Within r2SCAN+rVV10, Ge3S4Sn (Pm, no. 6) is found to have a smallest first-neighbour distance of tin of 2.605 angstrom and a d_max from Sn to its first coordination shell of 2.651 angstrom.
Within r2SCAN, Ge3SiSn4 (Cm, no. 8) is found to have a smallest first-neighbour distance of tin of 2.613 angstrom and a d_max from Sn to its first coordination shell of 2.847 angstrom.
HfSnS2Se2 (Cm) (-4.5% uniaxial strain along [001]) was studied in r2SCAN+D3(BJ) (remark: doubtful: two programs disagree under rVV10), where its smallest first-neighbour distance of tin equals 2.608 angstrom.
Cu10SnGe (copper tin germanide) (C2/m, no. 12) was studied in r2SCAN, where its smallest first-neighbour distance of tin equals 2.624 angstrom and its d_max from Sn to its first coordination shell equals 2.694 angstrom.
Within r2SCAN+rVV10, SnTiO3 (tin titanium oxide) (P2_1/m, no. 11) is found to have a smallest first-neighbour distance of tin of 2.102 angstrom and a d_max from Sn to its first coordination shell of 2.246 angstrom.
Within r2SCAN, intermetallic Ni3Sn4 (C2/m, no. 12) is found to have a smallest first-neighbour distance of tin of 2.533 angstrom and a d_max from Sn to its first coordination shell of 2.945 angstrom.
Ba2Sn3O8 (barium tin oxide) (C2/m, no. 12) was studied in HSE06, where its smallest first-neighbour distance of tin equals 2.046 angstrom and its d_max from Sn to its first coordination shell equals 2.199 angstrom.
Pb4SeSnTe4 (C2/m, no. 12) was studied in HSE06, where its smallest first-neighbour distance of tin equals 3.170 angstrom and its d_max from Sn to its first coordination shell equals 3.176 angstrom.
Within PBEsol, GeSSnTe (Pm, no. 6) is found to have a smallest first-neighbour distance of tin of 2.705 angstrom and a d_max from Sn to its first coordination shell of 3.177 angstrom.
GePb5Sn2 (Pm, no. 6) was studied in PBEsol, where its smallest first-neighbour distance of tin equals 2.820 angstrom and its d_max from Sn to its first coordination shell equals 2.949 angstrom.